1. amorphous HfO2 with 6.7 OH/nm², reaction MoO2Cl2 → MoO2Cl* + Cl* at a full inhibitor layer of butanethiol (bound by BuSH + OH* → C4H9S* + H2O; 3.3 per nm²), 1.19 nm² cell, gas at 10 Pa: transition-state theory on HSE06-D3(BJ)//r²SCAN+rVV10 (remark: not checked against measurements; from a constrained structure, not a true saddle; one patch of a glass that a learned potential made; with estimated vibrations) log10 k_fwd (k_fwd in s⁻¹, adsorbed reactant) at 400 °C 8.9
2. bare Ru(0001), reaction [C4H9S]* + Hf(OiPr)4 → OiPr* + [C4H9S]Hf(OiPr)3 (Hf(OiPr)4 = tetraisopropoxohafnium) at a full inhibitor layer of butanethiol (bound by BuSH → C4H9S* + ½ H2; 5.7 per nm²), less one molecule per cell,, 1.57 nm² cell, gas at 10 Pa: transition-state theory on optB88-vdW//r²SCAN+rVV10 (remark: not checked against measurements; a structure isn't fully relaxed; from a constrained structure, not a true saddle; with estimated vibrations) log10 k_fwd (k_fwd in s⁻¹, adsorbed reactant) at 250 °C -35.5